Computed values

| Crystal | Symmetry | System | Theory | Remark | Result |
|---|---|---|---|---|---|
| all-amorphous HfO2-on-In2O3 stack | - | O atom (bonded to 2 In at 2.13 to 2.15 Å and 2 Hf at 2.18 to 2.25 Å; 2.3 Å from the defect's centre; 0.3 Å into the amorphous In2O3 from the interface) at an O vacancy (charge +2; 1.3 Å into the amorphous In2O3 from the interface) in a stack | r2SCAN ΔSCF on HSE06 geometries | atoms' shifts narrowly missed their lab check; one small model of the interface; includes a wider rearrangement of the stack | ΔBE (O 1s, same atom, with defect minus without) 0.52 eV |
| hydroxylated monoclinic HfO2(-111), with 2.3 terminal OH and 2.3 bridging OH per nm² | - | O atom (bonded to S; accepting an H bond from O) of intact adsorbed SOCl2, coverage 0.76 per nm² | PBEsol ΔSCF on r2SCAN+rVV10 geometries | not checked against measurements; partly dissociated, with a bond stretched by over 18%; at best metastable, as a reacted form is lower | O 1s core-electron binding energy shift (ΔCEBE) relative to O bound to S in an isolated SOCl2 molecule -2.41 eV |
| a-InGaO (In:Ga = 2:1) | - | O atom (neighbours Ga at 1.85 Å (which has 5 O), Ga at 2.05 Å (5 O), In at 2.18 Å (6 O), In at 2.29 Å (7 O)), quenched sample no. 4, free of defects | HSE06 ΔSCF on r2SCAN geometries | not checked against measurements; a learned potential made the glass | core-electron binding energy shift ΔCEBE of O 1s from the O mean in the defect-free film 0.35 eV |
| hydroxylated hexagonal La2O3(0001), with 10.0 OH per nm² | - | surface O atom (bonded to 3 La, and to Ti of the adsorbate; 1.0 Å below the adsorbate-free surface's top heavy atom) beside the adsorbed product of the step O-H* + TiCl4 → O-TiCl3* + HCl, coverage 0.83 per nm² | HSE06 ΔSCF on r2SCAN+rVV10 geometries | its lab check passed, but had no case like this; one of several forms of this termination; the surface is metastable, as it has a lower form; the substrate's O line converged slowly; the product may have lower forms; a little less sure, as it converged slowly | O 1s CLS relative to the substrate component 1.53 eV |
| interface model of monoclinic HfO2(001) on a-SiO2 | - | O atom (bonded to 2 Si at 1.63 to 1.98 Å and 1 Hf at 2.16 Å; 2.5 Å from the defect's centre; 0.7 Å into the amorphous SiO2 from the interface) at interstitial H (charge -1; 3.1 Å into the amorphous SiO2 from the interface) in a stack | HSE06 ΔSCF | atoms' shifts narrowly missed their lab check; one small model of the interface | ΔBE (O 1s, same atom, with defect minus without) 0.45 eV |
| non-crystalline In–Ga–Zn oxide with [In]:[Ga]:[Zn] = 2:1:2 | - | O atom (neighbours Ga at 1.89 Å (which has 5 O), Zn at 1.90 Å (4 O), Zn at 1.91 Å (5 O); 3.95 Å from the defect) at an O vacancy (charge 0; the missing O was bonded to 1 In and 3 Zn; nearest metals Zn at 1.5 Å, In at 1.9 Å, Zn at 2.3 Å, Zn at 2.5 Å and Zn at 3.7 Å) | r2SCAN ΔSCF | not checked against measurements; a learned potential made the glass | core-electron binding energy shift ΔCEBE of O 1s from the O mean in the defect-free film -0.43 eV |
| nitrided SiO2 on (001) silicon | - | O atom (bonded to 1 P at 1.63 Å and 1 Si at 1.63 Å with an angle of 126°; bonded to the added P; 4.4 Å into the amorphous SiO2 from the other interface) at a Si dangling bond (backed by three O) with P in place of the Si (charge 0; 5.9 Å into the amorphous SiO2 from the interface) in a stack | PBEsol ΔSCF on HSE06 geometries | atoms' shifts narrowly missed their lab check; one small model of the interface | ΔBE (O 1s, same atom, with defect minus without) 0.08 eV; ΔEB^initial(O 1s) vs. the same atom without the defect 0.38 eV; ΔEB^final(O 1s), screening term only, vs. the same atom without the defect -0.30 eV |
| a-InGaO (In:Ga = 1:2) | - | O atom (neighbours Ga at 1.83 Å (which has 4 O), Ga at 1.84 Å (4 O), In at 2.18 Å (2 O); 3.45 Å from the defect) at an O vacancy holding one H (charge -1; as H on metal; the missing O was bonded to 2 In and 1 Ga; nearest metals Ga at 1.6 Å, In at 2.4 Å, In at 2.5 Å, Ga at 3.2 Å and Ga at 3.4 Å) | LAK ΔSCF on r2SCAN geometries | not checked against measurements; a learned potential made the glass; metals trap two of the electrons, and in HSE06 such forms are almost never as stable as charge +1; includes a lasting rearrangement of the glass; without the cell's charged background, about 0.2 eV higher per unit of positive charge | core-electron binding energy shift ΔCEBE of O 1s from the O mean in the defect-free film 0.27 eV |
| SiO2/GaN(1-100) stack | - | O atom (bonded to 3 Si at 1.78 to 1.82 Å; 4.5 Å from the defect's centre; 5.6 Å into the amorphous SiO2 from the interface) at an O vacancy (charge +2; 4.3 Å into the amorphous SiO2 from the interface) in a stack | r2SCAN ΔSCF on HSE06 geometries | atoms' shifts narrowly missed their lab check; one small model of the interface; not converged with the cell's size | ΔBE (O 1s, same atom, with defect minus without) 2.95 eV |
| a-InGaO (In:Ga = 3:1) | - | O atom (neighbours Ga at 1.85 Å (which has 4 O), In at 2.12 Å (5 O), In at 2.14 Å (7 O)), quenched sample no. 5, free of defects | HSE06 ΔSCF on r2SCAN geometries | not checked against measurements; a learned potential made the glass | core-electron binding energy shift ΔCEBE of O 1s from the O mean in the defect-free film 0.01 eV |
| monoclinic ZrO2 | P21/c | Al on Zr's site next to C on O's site, charge +3, on the O site with 3 Zr at 2.05 to 2.16 Å, atom: O with 1 C at 1.27 Å and 2 Zr at 2.18 to 2.37 Å, 1.3 Å from the defect | HSE06 ΔSCF on r2SCAN geometries | such values missed their lab check | O 1s binding energy shift with respect to the corresponding site in the pristine bulk 3.48 eV; O 1s core-level binding energy shift relative to the average over O sites in the perfect crystal 3.23 eV |
| non-crystalline In–Ga–Zn oxide with [In]:[Ga]:[Zn] = 2:1:1 | - | O atom (of a hydroxyl; neighbours Zn at 2.04 Å (which has 4 O), In at 2.19 Å (5 O), In at 2.48 Å (6 O); H at 0.981 Å; 0.98 Å from the defect) at interstitial H (charge -1; as a hydroxyl; nearest metals Zn at 2.6 Å, In at 2.7 Å, In at 3.0 Å, In at 3.1 Å and In at 3.1 Å) | LAK ΔSCF on r2SCAN geometries | a learned potential made the glass; metals trap two of the electrons, and in HSE06 such forms are almost never as stable as charge +1; includes a lasting rearrangement of the glass; without the cell's charged background, about 0.2 eV higher per unit of positive charge | core-electron binding energy shift ΔCEBE of O 1s from the O mean in the defect-free film 1.55 eV |